- atomic Cl adsorbed on fluorinated monoclinic HfO2(-111), with 18.3 F per nm², 0.76/nm² coverage: r2SCAN+rVV10 (remark: the surface is metastable, as it has a lower form; a bond of the surface opens) min. d(Cl–Hf), adsorbate Cl to surface Hf 2.87 angstrom